Task: estimate the r²SCAN+rVV10 result for ScIrS3 (C2/m).
Answer: ρ 5.79 g/cm³, decomposition energy (negative if stable) 59 meV atom⁻¹ and E_coh 5.51 eV per atom